First-principles data

PET-OMAD-S+D3(BJ) (machine-learned potential) gives an atomically thin sheet of In2Ga2SSe3 in No. 8 (1-layer-thick film) a cleaving energy of 0.48 J/m2.
PBE+D3(BJ) gives a sheet of Bi3SbTe6 in Pm (1 layer) a cleaving energy of 0.46 J/m2.